First-principles data

formula, symmetry, case, functional, remark, result, experiment
HfPt4Se10, P-3m1, "neutral Se vacancy (site 2 of 5), 45-atom cell", mBEEF, -, density of states within about 0.4 eV of the Fermi level 0.187 states/eV per atom, -
CaScB4, P6/mmm, "(11-20) surface, 9.5 Å film", SCAN+rVV10, -, work function 3.1 eV, -
hexagonal SrPtZn, #187, -, DFT (PBEsol), -, elastic Debye temperature 199.3 K, -
monoclinic RuSnSe (001) surface, #14, film thickness 8.8 Å, PET-OMAD-S (machine-learned potential), -, surface energy 0.9 J/m2, -
tetragonal Mg2Ir2Si (100) surface, #127, film thickness 12.2 Å, DFT (PBEsol), -, work function 4.1 eV, -
hexagonal Hf4GeC2Bi (11-20) surface, #187, film thickness 8.3 Å, HISS, -, computed band gap 0.0 eV, -
tetragonal SrAuCuSi2, #119, -, r2SCAN meta-GGA, -, density of states within about 0.2 eV of the Fermi level 0.297 states/eV per atom, -
zinc-blende aluminum monophosphide, -, "substitutional Mo on the Al site, 1 out of 27", RS-DDH, doubtful, computed widest gap near the Fermi level 0.961 eV; computed gap between filled and empty levels 0.961 eV; net spin moment of the cell 1 μB, "undoped AlP (zincblende, F-43m): band gap = 2.43 eV (300 K, indirect)"
tetragonal YSi3, #139, "substitutional Ti on the Y site (site 2 of 2), 12.5% Ti doping", r²SCAN+SOC, -, density of states within about 0.4 eV of the Fermi level 0.384 states/eV per atom, -
cubic PdSbF6, #225, "substitutional Pb on the Sb site, 1 out of 4", r2SCAN meta-GGA, -, density of states within about 0.4 eV of the Fermi level 0.250 states/eV per atom, -
tetragonal BaRhIrSn2, #119, "substitutional Cs on the Ba site, 1 out of 5", HSE12, -, density of states within about 0.4 eV of the Fermi level 0.227 states/eV per atom, -
rhombohedral Sc4IrAg3, #166, "neutral missing Ag atom (next to 3 Ag, 3 Ir and 8 Sc), 32-atom supercell, referenced to the pure elements", PET-OMat-S (machine-learned potential), -, formation energy 0.9 eV, -
hexagonal NiSn3, #176, -, HSE06 hybrid DFT, -, computed band gap 0.0 eV, -
rhombohedral Sc2Hf2Ir3, #166, "substitutional Ag on the Ir site (11-fold site), 1 out of 21", PET-OMAD-S (machine-learned potential), -, substitution energy 2.3 eV, -
triclinic In3Ga3P2As4, #1, "neutral In-on-As antisite defect (site 1 of 4), 24-atom supercell, referenced to the pure elements", r2SCAN meta-GGA, doubtful, formation energy 2.0 eV, -
orthorhombic LaLu3Cr4C2Si4, #38, -, HSE06 hybrid DFT, -, density of states within about 0.4 eV of the Fermi level 0.371 states/eV per atom; energy of mixing from La2Cr2CSi2 and Lu2Cr2CSi2 in the I4/mmm structure 28.60 meV/atom, -